Computed values

1. La₂TiRh₄Ge₃ (P4̄m2): DFT (r2SCAN) mean ε2 over 800–2500 nm (interband only, no Drude term) 33
2. Zr₃Ga₄ (Cmcm): DFT (r2SCAN) mean ε2 over 800–2500 nm (interband only, no Drude term) 25
3. Pd₃Au₃InAl₂ (P6̄2m): DFT (r2SCAN) mean ε2 over 800–2500 nm (interband only, no Drude term) 35
4. Ti6C5O (C2/m): DFT (r2SCAN) mean ε2 over 800–2500 nm (interband only, no Drude term) 13
5. Pd₃Au₂Sn (Cmmm): DFT (r2SCAN) mean ε2 over 800–2500 nm (interband only, no Drude term) 31
6. Sc₂MgPd₄Al (R3̄m): DFT (r2SCAN) mean ε2 over 800–2500 nm (interband only, no Drude term) 26
7. Ni₄IrPt₄ (I4/mmm): DFT (r2SCAN) mean ε2 over 800–2500 nm (interband only, no Drude term) 69
8. TaAgAl2 (P4/mmm): DFT (r2SCAN) mean ε2 over 800–2500 nm (interband only, no Drude term) 18